First-principles data

When tetragonal Hf2GeSiO8 in I-4 is calculated with TASK (remark: doubtful), the directionally averaged hole effective mass (harmonic mean) is 1.454 m_e.

When tetragonal Pb2SSe in P4/mmm is calculated with DFT-LDA (remark: doubtful: it includes the strain energy of another functional's geometry), the enthalpy of formation is -0.6 eV per atom.

We ran PET-MAD-S 1.6 (machine-learned potential) on a neutral S vacancy defect in trigonal WMoSTe3 in P3m1 (24-atom supercell, referenced to the pure elements) (remark: doubtful: it includes the strain energy of another functional's geometry) and found that its E_form is 4.0 eV.

We ran DFT (PBEsol) on the (11-20) surface of Si2CGe in R3m (6.7 Å film) and found that its mean nearest-neighbour distance is 2.005 Å, its height difference between the highest and lowest nuclei in the film is 6.728 Å and its minimum interatomic distance is 1.835 Å.

We ran DFT (PBEsol) on Pb substituting for Fe (6-fold site) in TiBiFe2O6 in R3 (1 in 8) (remark: not the ground state; doubtful) and found that its density of states N(E) averaged over approximately EF ± 0.4 eV is 0.332 states/eV per atom, its spin polarisation near the Fermi level is -86.59 % and its total spin moment ms of the cell is 32 Bohr magnetons.

When In-site Mg in rhombohedral InAg3O2 in R-3m (substituted fraction x = 1/4) is calculated with DFT-LDA (remark: doubtful: it includes the strain energy of another functional's geometry), the ΔE_sub is -2.0 eV.

We ran DFT (PBEsol) on monoclinic AlIn5As6 in Cm and found that its enthalpy of formation is -0.2 eV per atom.

We ran DFT (PBEsol) on a neutral Li interstitial in Pb5S4Se in C2/m (30-atom cell) and found that its calculated energy gap between occupied and unoccupied states is 0.000 eV.

We ran DFT-LDA on a free-standing 2D crystal of hexagonal WS2 in P63/mmc (3 monolayers) and found that its energy of cleavage is 0.2 J m⁻².

As measured, Hg2GeSe4 (low-temperature tetragonal, I-4) has a band gap of 1.17 eV. We ran DFT-LDA on monoclinic Hg2GeSe4 in C2 and found that its calculated E_gap is 0.3 eV.

We ran PET-OMat-S (machine-learned potential) on a neutral Se vacancy defect in clausthalite (PbSe) (Se-rich environment, 32 atoms per supercell) and found that its E_form is 2.2 eV.

When Sb substituting for Nb in HfNbO4 in P-4m2 (1 in 4) is calculated with DFT (PBE) (remark: doubtful: it includes the strain energy of another functional's geometry), the ΔE_sub is 2.0 eV.